Computed values

PBE run on Li2TaAsO6 [R-3] finished: bulk elastic modulus = 161 GPa